Task: estimate the r2SCAN-L result for Cu2Ge [P-62m].
Answer: density of electronic states g(E) within roughly 0.2 eV on either side of the Fermi level 0.305 states/eV per atom

Task: estimate the GGA-PBEsol result for TaSi [P-6m2].
Answer: density of electronic states g(E) within roughly 0.2 eV on either side of the Fermi level 0.391 states/eV per atom and ⟨v_F⟩ 6.777 10⁵ m/s